DFT results

formula; space group; case; theory; remark; A_iso(³¹P) [MHz]; anisotropic part of the ³¹P hyperfine tensor, (A∥ − a_iso)/2 [MHz]
zinc-blende GaP; F-43m; Cu on Ga's site, charge 0, spin 1, about C3v symmetry, nucleus: P with 1 Cu at 2.27 Å and 3 Ga at 2.34 Å, 2.27 Å from the atom with the most spin; DD-PBE0 on HSE06 geometries; "sensitive to the k-mesh; rough, as it's sensitive to the k-mesh; the isotropic part lacks core polarization"; -6.62; -5.00